Calculated properties

| crystal | case | theory | remark | result |
|---|---|---|---|---|
| OH-terminated α-cristobalite SiO2(101) bearing 4.9 single Si–OH groups per square nanometer | C atom (in C9H17N2O3Ti; bonded to H, O and 2 C; one of 2 alike) of the adsorbed product of the step O-Ti(C5H5)(NMe2)2* + O3 → O-Ti(NMe2)2(C5H5O3)* (earlier: TiCp(NMe2)3 binds at O-H and loses NMe2 as HNMe2), coverage 0.61 per nm² | r²SCAN on r²SCAN+rVV10 geometries | the product may have lower forms | Bader charge of C (ground state) 0.41 e; Bader charge of C (with the core hole, counting its charge) -0.57 e; adsorbate's gain of Bader electrons with the core hole (which overstates the charge transfer) 0.08; range of the initial-state C 1s shifts over the like atoms (highest less lowest) 0.21 eV |
| clean m-HfO2(-111) | C atom (bonded to 3 H and Al) of intact adsorbed AlMe2(OiPr), coverage 0.76 per nm² | r²SCAN on r²SCAN+rVV10 geometries | - | Bader charge of C (ground state) -0.71 e; Bader charge of C (with the core hole, counting its charge) -1.35 e; adsorbate's gain of Bader electrons with the core hole (which overstates the charge transfer) 0.11 |
| clean p(2×2)-reconstructed Si0.5Ge0.5(100) surface with asymmetric dimers | C atom (in C4H10AlO; bonded to H, O and 2 C) of reacted AlMe2(OiPr) (split into C4H10AlO (on Ge and Si) and CH3 (on Si)), coverage 0.82 per nm² | r²SCAN on r²SCAN+rVV10 geometries | one random arrangement of the alloy; other products may be lower | Bader charge of C (ground state) 0.41 e |
| 4H-SiC | C-Cl pair (CSi–ClC), 4H polytype, charge +3, on the Si site with 4 C at 1.88 to 1.89 Å and the C site with 4 Si at 1.88 to 1.90 Å | r²SCAN | - | Bader charge of C (one atom 1.2 Å from the defect's centre) -0.01 e; Bader charge of C (mean over 3 atoms 2.0 Å from the defect's centre) -1.79 e; Bader charge of Si (mean over 3 atoms 2.9 Å from the defect's centre) 2.73 e; Bader charge of Si (mean over 4 atoms 3.1 Å from the defect's centre) 2.71 e; Bader charge of C (one atom 3.3 Å from the defect's centre) -2.71 e; Bader charge of Si (mean over 3 atoms 3.7 Å from the defect's centre) 2.72 e |